{"formula": "monoclinic Hf4SSe3Te4", "sg": "Pm", "case": "neutral vacant hafnium site (site 2 of 4), 24-site supercell", "xc": "HSE06+D3(BJ)", "remark": "doubtful: the cell, or its vacuum, may be too small for this result", "density of states N(E) averaged over approximately EF ± 0.4 eV [states/eV per atom]": 0.222}
{"formula": "rhombohedral K2MnGeF6", "sg": "R-3", "case": "aluminum replacing germanium, 1-in-4 replacement", "xc": "r2SCAN meta-GGA", "largest atomic spin magnetic moment [μB]": 4.398}
{"formula": "tetragonal Cu8Se", "sg": "I4/mmm", "xc": "r2SCAN meta-GGA", "a [Å]": 7.868, "c-axis lattice parameter [Å]": 3.575, "mass density [g/cm³]": 8.813, "avg. NN distance rNN [Å]": 2.513, "minimum interatomic distance [Å]": 2.475}
{"formula": "rhombohedral Ba6Ga5O", "sg": "R-3c", "case": "neutral vacant barium site, 24-site supercell", "xc": "HISS", "remark": "doubtful: the average over energy may be far from the value at the Fermi level itself, and can even change the other way", "density of states N(E) averaged over approximately EF ± 0.4 eV [states/eV per atom]": 0.368}
{"formula": "monoclinic Li2BaSrBi2", "sg": "C2/m", "xc": "DFT (PBEsol)", "K0 [GPa]": 31}
{"formula": "SrSO3", "sg": "P21/m", "xc": "r2SCAN meta-GGA", "average volume per atom [Å3/atom]": 14.1}
{"formula": "cobalt(III) chloride", "case": "neutral vacant chlorine site in a sheet, 32-site supercell", "xc": "DFT-LDA", "total magnetization of the cell [μB]": 2.994, "largest atomic spin magnetic moment [μB]": 1.151}
{"formula": "cubic Ti6Ga2C", "sg": "Fm-3m", "xc": "DFT (PBEsol)", "a [Å]": 8.102, "mass density [g/cm³]": 5.478, "avg. NN distance rNN [Å]": 2.246, "minimum interatomic distance [Å]": 2.069}
{"formula": "cubic yttrium hexaboride", "sg": "Pm-3m", "case": "gold replacing yttrium, 1-in-4 replacement", "xc": "HSE06 hybrid DFT", "density of states N(E) averaged over approximately EF ± 0.4 eV [states/eV per atom]": 0.098}
{"formula": "monoclinic Y2RhSn (010) surface", "sg": "P2_1/m", "case": "7.7 Å thin film", "xc": "optB88-vdW", "remark": "doubtful: it includes the strain energy of another functional's geometry", "surface energy [J m-2]": 1.30}
{"formula": "triclinic V9Te7Se", "sg": "P1", "xc": "DFT (PBEsol)", "mean interatomic distance between tellurium and its 5 nearest neighbouring atoms [Å]": 2.721}
{"formula": "BaAu4As2", "sg": "C2/m", "case": "(100) surface, 8.0 Å film", "xc": "HISS", "theoretical band gap [eV]": 0.00}